DFT results

Calculations on Ti2ZnGa intermetallic [P4/mmm] with PBEsol yield an elastic Debye temperature of 417.9 K.

With PET-MAD-S 1.6 (machine-learned potential), we obtain for LaYTe2F2 [P2/m] an elastic Debye temperature of 222.2 K.

With PBEsol, we obtain for scandium selenide (Sc2Se3) [R-3] an elastic Debye temperature of 306.6 K.

Calculations on Ca4PBiO [I4mm] with PBEsol yield an elastic Debye temperature of 340.2 K.

With PBEsol, we obtain for AlIn3SbAs3 [Pm] an elastic Debye temperature of 239.7 K.

Calculations on ordered Mg0.25Hg0.75Se [Pm-3m] with PET-OMat-S (machine-learned potential) yield an elastic Debye temperature of 197.6 K.

Calculations on YAsO3 [R3m] with PBEsol yield an elastic Debye temperature of 296.6 K.

With PBEsol, we obtain for Ta2Ti2Ir3Rh [Fmmm] an elastic Debye temperature of 318.4 K.

With GAM, we obtain for Rb2AuCl [R-3m] an elastic Debye temperature of 121.6 K.

Calculations on barium magnesium aluminum silicide (BaMgAl2Si) [Imm2] with PBEsol yield an elastic Debye temperature of 381.2 K.

With HSEsol, we obtain for ScSn2 intermetallic [Cmcm] an elastic Debye temperature of 307.2 K.

Calculations on tungsten titanium molybdenum carbide (WTiMo2C4) [Pmm2] with PBEsol yield an elastic Debye temperature of 666.8 K.

With PBEsol, we obtain for Sc4AgAl3 intermetallic [Pmmm] an elastic Debye temperature of 391.9 K.

With PBEsol, we obtain for Ag3SeF2 [Immm] an elastic Debye temperature of 119.5 K.

Calculations on beryllium zinc telluride (BeZnTe2) [P3m1] with PBEsol yield an elastic Debye temperature of 265.0 K.

With BEEF-vdW, we obtain for K2TeI4 [I4/mmm] an elastic Debye temperature of 98.76 K.

With PBEsol, we obtain for yttrium scandium indium nitride (YSc2InN4) [Pmmm] an elastic Debye temperature of 639.9 K.

Calculations on Sc2GaAlN4 [P4/mmm] with PBEsol yield an elastic Debye temperature of 863.9 K.

With PBEsol, we obtain for LaYBi2 [R-3m] an elastic Debye temperature of 198.1 K.

With SevenNet-0 (machine-learned potential), we obtain for NaLiSnO3 [C2] an elastic Debye temperature of 351.9 K.

With PBEsol, we obtain for Sc2NiAl intermetallic [P4/mmm] an elastic Debye temperature of 410.5 K.

Calculations on platinum lead sulfide (PtPbS) [Pca2_1] with PBEsol yield an elastic Debye temperature of 256.7 K.

With HSE06, we obtain for Zr2Zn3Ga intermetallic [Pmm2] an elastic Debye temperature of 439.2 K.

With MACE-MPA-0 (machine-learned potential), we obtain for In3BAsSb3 [Pm] an elastic Debye temperature of 175.1 K.